DFT results

Formula & Space group & Functional & Result & experimental value \\
\hline
hexagonal Mo$_{2}$Si & P6$_{2}$22, #180 & r²SCAN & density ρ 8.44 g/cm3; decomposition energy ΔE$_{d}$ (compound minus competing phases) 42 meV/atom; cohesive energy 5.64 eV per atom; Fermi-level density of states 0.57 per eV per atom & - \\
pyrochlore neodymium stannate & - & r²SCAN & density ρ 7.08 g/cm3; decomposition energy ΔE$_{d}$ (compound minus competing phases) -123 meV/atom & - \\
Tl$_2$Au$_3$Pr & P6$_3$/mmc & PBEsol & density ρ 14.09 g/cm3; decomposition energy ΔE$_{d}$ (compound minus competing phases) 80 meV/atom; Fermi-level density of states 0.32 per eV per atom & - \\
orthorhombic InS (indium monosulfide) & Pnnm, #58 & r²SCAN & density ρ 4.45 g/cm3; decomposition energy ΔE$_{d}$ (compound minus competing phases) -42 meV/atom; cohesive energy 3.38 eV per atom & density 5.18 g/cm³ \\
monoclinic LaY$_{2}$C$_{6}$ & C2/m, #12 & r²SCAN & density ρ 4.80 g/cm3; decomposition energy ΔE$_{d}$ (compound minus competing phases) 48 meV/atom; cohesive energy 6.77 eV per atom; Fermi-level density of states 0.28 per eV per atom & - \\
Al2AsS4 & P4/nnc & r²SCAN & density ρ 2.72 g/cm3; decomposition energy ΔE$_{d}$ (compound minus competing phases) 61 meV/atom; cohesive energy 4.00 eV per atom & - \\
Re4NiOs5 & Amm2 & r²SCAN & density ρ 20.94 g/cm3; decomposition energy ΔE$_{d}$ (compound minus competing phases) 11 meV/atom; cohesive energy 7.52 eV per atom; Fermi-level density of states 0.55 per eV per atom & - \\
1T-platinum disulfide & P$\bar{3}$m1, #164 & rev-vdW-DF2 & density ρ 7.86 g/cm3; decomposition energy ΔE$_{d}$ (compound minus competing phases) -103 meV/atom & density 7.66 g/cm³ (298 K) \\
orthorhombic ScZr$_{2}$C$_{3}$ & Immm, #71 & r²SCAN & density ρ 5.62 g/cm3; decomposition energy ΔE$_{d}$ (compound minus competing phases) 77 meV/atom; cohesive energy 7.17 eV per atom; Fermi-level density of states 0.34 per eV per atom & - \\
monoclinic Ca$_{4}$ZrN$_{3}$ & P2$_{1}$/m, #11 & r²SCAN & density ρ 3.12 g/cm3; decomposition energy ΔE$_{d}$ (compound minus competing phases) 48 meV/atom; cohesive energy 4.72 eV per atom & - \\
tetragonal K$_{2}$SnTe$_{5}$ & I4/mcm, #140 & r²SCAN & density ρ 4.84 g/cm3; decomposition energy ΔE$_{d}$ (compound minus competing phases) -9 meV/atom; cohesive energy 2.69 eV per atom & density 5.02 g/cm³ (tetragonal, X-ray density) \\
cubic CaLa$_{3}$Te$_{4}$ & Pm$\bar{3}$m, #221 & r2SCAN+rVV10 & density ρ 6.01 g/cm3; decomposition energy ΔE$_{d}$ (compound minus competing phases) 25 meV/atom; cohesive energy 4.95 eV per atom; Fermi-level density of states 0.51 per eV per atom & - \\
tetragonal LiAgSe & P4/nmm, #129 & r2SCAN+D4 & density ρ 5.56 g/cm3; decomposition energy ΔE$_{d}$ (compound minus competing phases) 29 meV/atom & - \\
monoclinic SnGeSeS & P2$_{1}$/m, #11 & r2SCAN+rVV10 & density ρ 5.18 g/cm3; decomposition energy ΔE$_{d}$ (compound minus competing phases) 26 meV/atom; cohesive energy 3.69 eV per atom & - \\
triclinic Hg$_{2}$Mo$_{2}$O$_{7}$ & P$\bar{1}$, #2 & r²SCAN & density ρ 7.05 g/cm3; decomposition energy ΔE$_{d}$ (compound minus competing phases) -7 meV/atom; cohesive energy 4.55 eV per atom & - \\
KNiOF2 & P42/mmc & r²SCAN & density ρ 4.11 g/cm3; decomposition energy ΔE$_{d}$ (compound minus competing phases) 202 meV/atom; cohesive energy 4.00 eV per atom; Fermi-level density of states 0.15 per eV per atom & - \\
cubic Ta$_{3}$Cu & Pm$\bar{3}$n, #223 & r²SCAN & density ρ 15.19 g/cm3; decomposition energy ΔE$_{d}$ (compound minus competing phases) 121 meV/atom; cohesive energy 6.83 eV per atom; Fermi-level density of states 1.26 per eV per atom & - \\
tetragonal Pd$_{4}$Cu$_{2}$AgH$_{3}$ & I4mm, #107 & r2SCAN+rVV10 & density ρ 10.38 g/cm3; decomposition energy ΔE$_{d}$ (compound minus competing phases) 8 meV/atom & - \\
chalcopyrite zinc silicon phosphide & - & r²SCAN & density ρ 3.41 g/cm3; decomposition energy ΔE$_{d}$ (compound minus competing phases) -156 meV/atom; cohesive energy 3.63 eV per atom & density 3.39 g/cm³ (X-ray) \\
orthorhombic NiTe$_{2}$ (nickel ditelluride) & Pnma, #62 & r²SCAN & density ρ 7.60 g/cm3; decomposition energy ΔE$_{d}$ (compound minus competing phases) 27 meV/atom; cohesive energy 3.26 eV per atom; Fermi-level density of states 0.50 per eV per atom & NiTe2 (melonite, P-3m1): density 7.72 g/cm³ \\
Sr3SnTe4 & Pm-3m & r2SCAN+rVV10 & density ρ 5.16 g/cm3; decomposition energy ΔE$_{d}$ (compound minus competing phases) 22 meV/atom; cohesive energy 3.99 eV per atom & - \\
rhombohedral Tb$_{4}$HfAl$_{15}$ & R$\bar{3}$m, #166 & r²SCAN & density ρ 5.42 g/cm3; decomposition energy ΔE$_{d}$ (compound minus competing phases) 38 meV/atom; Fermi-level density of states 0.26 per eV per atom & - \\
hexagonal Ca$_{4}$ZnAl$_{2}$Si$_{3}$Te$_{2}$ & P6$_{3}$/mmc, #194 & HSE06 & density ρ 3.47 g/cm3; decomposition energy ΔE$_{d}$ (compound minus competing phases) 29 meV/atom & - \\
gamma-Zn3(PO4)2 & P21/c & r²SCAN & density ρ 4.02 g/cm3; decomposition energy ΔE$_{d}$ (compound minus competing phases) -16 meV/atom & Zn3(PO4)2 (monoclinic): density 4 g/cm³ (288 K) \\